With RPBE, we obtain for substitutional P–V_Al pair diffusion along the Σ3 (111)[1-10] symmetric tilt grain boundary in CsCl-type IrAl (remark: not checked against measurements) a segregation energy from the same defect in bulk IrAl (negative if bound) of -0.47 eV.